Task: estimate the PBEsol+U, on the structure from r2SCAN, of the electrons alone, at long wavelengths result for Ag2MnGeSe4 in I-4.
Answer: optical anisotropy Δn 0.002 and optical index n 3.113

Q: What does r2SCAN, of the electrons alone, at long wavelengths give for Pt4SeS3 in P-4m2?
A: The optical anisotropy Δn is 0.780 and the optical index n is 3.631.

Task: estimate the r2SCAN, of the electrons alone, at long wavelengths result for SrZrGeO₅ in C2/c.
Answer: optical anisotropy Δn 0.084 and optical index n 1.898

Task: estimate the r2SCAN, of the electrons alone, at long wavelengths result for La₄Ti₃O₁₂ in R3̄.
Answer: optical anisotropy Δn 0.153 and optical index n 2.344